Computed values

1. Y3ScS4 [Pm-3m]: PBEsol bulk modulus B 104 GPa
2. Al3B4N7 [R3m]: PET-OMat-S (machine-learned potential) bulk modulus B 257 GPa
3. SrNiAgZn [R3m]: MACE-MPA-0 (machine-learned potential) bulk modulus B 45 GPa
4. CuTaSn [P63/mmc]: PBEsol bulk modulus B 162 GPa
5. GaAl2B2Sb5 [Imm2]: PET-OMAD-S (machine-learned potential) bulk modulus B 65 GPa
6. ScMn5 [F-43m]: PET-OMat-S (machine-learned potential) (remark: not the ground state) bulk modulus B 134 GPa
7. TiMoRu6 [P4/mmm]: PBEsol bulk modulus B 297 GPa
8. MgCdHg2SeTe3 [Cm]: PBEsol bulk modulus B 41 GPa
9. Li2PbCl4 [C2/m]: PBEsol bulk modulus B 11 GPa
10. MoW2Co [Ama2]: PBEsol bulk modulus B 291 GPa
11. Zn2SnGeO6 [R3]: PBEsol bulk modulus B 166 GPa
12. Al2AsSbO8 [Cmmm]: LDA bulk modulus B 234 GPa